Simulation summary

| Formula | Space group | System | Method | Remark | Energy relative to the Imma order [meV/atom] |
|---|---|---|---|---|---|
| MgO₂Sn | #74 | ordered Imm2 structure | HSE06+D3(BJ) | doubtful: it includes the strain energy of another functional's geometry | 0.006 |